First-principles data

With ωB97X-D3(BJ), we obtain for gaseous SiMe(CF3)⁻ (doublet, anion of: methyl(trifluoromethyl)silicon) a Si partial atomic charge (Hirshfeld) of -0.33 e, a Hirshfeld charge on the CH₃ ligand of -0.27 e, a net charge on the trifluoromethyl ligand from Hirshfeld population analysis of -0.41 e, an integrated spin density on the Si atom (Hirshfeld partitioning) of 0.80, a Hirshfeld spin population of the methyl group of 0.09 and a Hirshfeld spin population on the CF3 ligand of 0.11.

With HSE06 (partly with r2SCAN force constants) + T-matrix and Boltzmann transport, we obtain for Be_Ga in ZnInGaO4 (indium gallium zinc oxide) (R3m, no. 160) (ordered approximant, 1e20 defects/cc, each with charge -1, excl. free-carrier scattering, directional avg.) (remark: the same calculation in r2SCAN missed its lab check on dopants that give free carriers; the defect's scattering is probably a little low; the real, disordered material conducts heat much less well; probably a little high, from the phonon mesh) a decrease in the lattice contribution to the thermal conductivity at 300 K of 14 % and a defect contribution to the thermal resistivity at 300 K of 6.7 m K/kW.

Calculations on the decomposition step of surface-bound cyclic C(CH2CH3)CH2CH2CH2CH to cyclic C(CH2CH3)CH2CH2CHCH plus adsorbed H on Mo(110) with harmonic transition-state theory on rev-vdW-DF2 (remark: this method missed its lab check on barriers) yield a log10 k_fwd (s⁻¹) at 200 °C of 10.6, a log10 k_fwd (s⁻¹) at 300 °C of 11.1, a log10 k_fwd (s⁻¹) at 400 °C of 11.4, a 300 °C reverse rate constant per site at unit coverages, log10(k/s⁻¹) of 5.1 and a common logarithm of the reaction probability per molecule striking the surface from the gas at 300 °C of 0.0.

With r2SCAN+rVV10, we obtain for the Pt(001)/P4mm-PbTiO3(001)/Pt(001) junction in short circuit (16 cation planes thick, ending in TiO2 below and PbO above, fcc Pt strained to fit the film, abrupt single-domain model, polarized toward the top interface, planes counted from the interface that the polarization points away from) (remark: not checked against measurements) a g(EF) for cation layer 13 of 0.00057 per eV per cation, a g(EF) for cation layer 14 of 0.0033 per eV per cation, a g(EF) for cation layer 15 of 0.014 per eV per cation and a g(EF) for cation layer 16 of 0.082 per eV per cation.

With r2SCAN+rVV10, we obtain for a top In atom (originally bonded to 5 O) carrying 1 OiPr (the surface has 1 H on its O atoms) on clean bixbyite In2O3(111) (A = 1.78 nm² per surface cell) (remark: a state may be metastable) a Bader charge of the In atom of 1.95 e, an overall QTAIM (Bader) charge of the ligands of -0.67 e, an outward movement of the In atom of 0.15 angstrom, a shortest In-surface bond distance, d_min of 2.13 angstrom and a number of bonds anchoring the indium atom to the surface that remain of 5.

With r2SCAN-D4//ωB97X-D3(BJ), we obtain for the dipolar dissociation (DD) channel e⁻ + HfO(OH)2 → [OH]⁻ + [HfO(OH)]⁺ + e⁻ (gas phase) (remark: not checked against measurements) a thermodynamic threshold (T = 0 K) of 10.73 eV.

With DFT-r2SCAN, we obtain for Mg/Si co-substituted wurtzite AlN with cation-site fractions of 8.33% Mg and 8.33% Si (stress-free, Al40Mg4Si4N48 SQS supercell, one configuration, monodomain) (remark: the same calculation in r2SCAN+rVV10 missed its lab check) a d33 piezoelectric coefficient of 5.2 pm/V, a d31 piezoelectric coefficient of -2.1 pm/V, a d15 piezoelectric coefficient of -2.6 pm/V and an effective d33,f of a film clamped by its substrate, along c of 3.97 pm/V.

With ωB97X-D3(BJ), we obtain for the reactant-side complex on the gas-phase abstraction pathway from Nb(CH3O)5 + H to Nb(CH3O)4(HCHO) + H2 (spin multiplicity 2) a carbon–hydrogen distance for the bond that the reaction cleaves of 1.10 angstrom, a Mayer bond order of the reaction's scissile C–H bond of 0.96, a H–H distance (bond formed in the reaction) of 3.13 angstrom and a Mayer bond index for the H-H bond formed by the reaction of 0.00.

Calculations on Y_Ge in α-germanium selenide (Pnma, no. 62) (atoms exchanged with reservoirs of the pure elements) with rev-vdW-DF2 with HSE06 band edges (remark: not converged with the cell's size; not checked against measurements) yield a ΔHf (EF = E_VBM + Eg/2) of -3.19 eV and a defect charge state q (EF at midgap) of 1 e.

Calculations on the reaction SiH2Cl2(g) + Cl* → H* + SiHCl3(g) (exchange with a surface group; the two bonds swap partners) at a surface Ge atom on Cl-passivated Ge(110) (lateral cell area of 1.36 nm²) with HSE06-D3(BJ)//r2SCAN+rVV10 (remark: not checked against measurements; includes the strain of a crowded layer) yield an activation energy from the adsorbed state of 1.99 eV, a transition state energy with respect to the isolated reactants of 1.67 eV, a reverse barrier from the adsorbed products of 2.70 eV and an overall kinetic barrier for reaction and desorption (largest cumulative climb between any state and a later one) of 1.99 eV.

Calculations on SiH3(NMe2) adsorbed on bare β-Si3N4(0001) (not dissociated, surface concentration 0.67E14 cm-2) with r2SCAN+rVV10 (remark: the surface is metastable, as it has a lower form; at best metastable, as a reacted form is lower in r2SCAN+rVV10) yield an E_def(surface) of 0.54 eV, an E_def(adsorbate) of 0.46 eV, an interaction energy between the deformed adsorbate and the deformed surface of -3.26 eV and a nonlocal correlation contribution to the adsorption energy (dispersion) of -0.40 eV.

Calculations on the reaction SiCl4 → SiCl3* + Cl* on dried amorphous SiO2 surface exposing strained Si sites (free OH density 1.4 nm⁻²) (1.45 nm² periodic slab, gas held at 10 Pa) with transition-state theory on r2SCAN+rVV10 (remark: this method missed its lab check on sticking probabilities; one patch of a glass that a learned potential made; the slab has a lower form; with estimated vibrations) yield a log10 of the frequency factor for reaction of the adsorbed molecule in s⁻¹ at 250 °C of 11.7 and a decadic logarithm of the rate coefficient in s⁻¹ for reaction out of the adsorbed state at 250 °C of 2.3.

With RPBE on rescaled rev-vdW-DF2 geometries, we obtain for S substituting for one Al atom in the top layer of Al/Ni-terminated NiAl(110) (S moves off-site on relaxation) (remark: the same calculation in rev-vdW-DF2 missed its lab check on pure metals) an energy to replace one aluminum atom with sulfur, using gaseous H2S minus H2 as the source and solid aluminum as the sink of 0.94 eV and a segregation energy relative to the equivalent site 4.2 Å below the surface (negative if this site is favored) of -1.91 eV.

Calculations on the decomposition of surface-bound CFO to surface-bound CF and oxygen adatom on Rh(211) with r2SCAN+rVV10//rev-vdW-DF2 (remark: not checked against measurements; the slab's lower magnetic state isn't used) yield a reaction energy with each species adsorbed separately of -0.10 eV.

With DFT-PBEsol, we obtain for zinc blende GaN with Sc on 8.33% of the cation sites (stress-free, one quasi-random Ga44Sc4N48 cell) (remark: not checked against measurements) an E − Ewz of 19.5 meV per formula unit.

With HISS, we obtain for O interstitial in amorphous Ga-Zn-O (Ga:Zn = 1:2) (at a site where it rests at charge 0 as a peroxide ion, with O bonded to Zn at 1.97 Å, Ga at 2.21 Å, Zn at 2.24 Å, and O bonded to Zn at 1.93 Å, Zn at 2.00 Å, Fermi level at the conduction band minimum, against ½O2) (remark: a learned potential made the glass; not checked against measurements, and a related check on crystals missed; one site in one model; includes a lasting rearrangement of the glass) a formation energy in charge state -2 of -2.12 eV.

With r2SCAN with HSE06 band edges, we obtain for Pd_Si in Si (silicon) a ZPL energy for hole capture by the -1 charge state of 0.95 eV.

Calculations on HfCp(NMe2)3 adsorbed on Ru(0001), with a quarter layer of O in hcp hollows (2×2) (not dissociated, surface concentration 0.99E14 cm-2) with vdW-DF2 (remark: not checked against measurements) yield an Ead (negative values indicate attraction to the surface) of -1.01 eV.

With ωB97M-V//ωB97X-D3(BJ), we obtain for the gas-phase dissociation Ti(NEtMe)4⁻ → Ti(NEtMe)3 + NEtMe⁻ (remark: not checked against measurements) a ΔE of dissociation at 0 K of 3.28 eV.

With ωB97M-V//ωB97X-D3(BJ), we obtain for gaseous GaCl3(C2H4) (name: trichloro(ethylene)gallium) a weight of Cl-centered 3p orbitals in the vertical-ionization hole orbital of 53 %, a weight of C-centered 2p orbitals in the vertical-ionization hole orbital of 43 % and a root-mean-square orbital radius r_rms of the electron removed by vertical ionization of 2.4 angstrom.

With r2SCAN+rVV10, we obtain for a single adatom of Cu on W(110) with one quarter of its top-layer sites taken by Mn (remark: not checked against measurements; the added element's arrangement is assumed) an Ed (hopping, easiest direction) of 0.408 eV.

With HISS, we obtain for N on O's site in amorphous In-Zn oxide (In:Zn = 1:1) (at an O site originally bonded to In at 2.10 Å, In at 2.14 Å, In at 2.17 Å, In at 2.18 Å) (remark: a learned potential made the glass; not checked against measurements, and a related check on crystals missed; one site in one model) a transition level ε(−/+) measured down from the CBM of 0.88 eV and a transition level ε(−/+) measured from the VBM of 2.01 eV.

Calculations on the reaction Zr* + 4 F* + 4 HNMe2(g) → Zr vacancy + Zr(NMe2)4(g) + 4 HF(g) at a top Zr atom (originally bonded to already come out onto the surface, 6.4 Å from its site, and has 6 F) on m-ZrO2(-111) fluorinated to 18.0 F per nm² (restructured surface, 1.33 nm² supercell) with HSE06-D3(BJ)//r2SCAN+rVV10 (remark: r2SCAN+rVV10 missed its lab check on which materials etch; the surface has many rebuilt forms, and lower ones may exist; the surface is metastable, as it has a lower form) yield an overall reaction energy, normalised to the number of atoms removed of 7.09 eV.

Calculations on the aqueous [SeO2(OH)2] complex (tetrahedral shape, 2S + 1 = 1) with B3LYP-D4/C-PCM with no outer waters yield a shortest bond length from Se to oxo of 1.606 Å, a longest bond length from Se to oxo of 1.613 Å and a selenium–hydroxide bond length of 1.750 angstrom.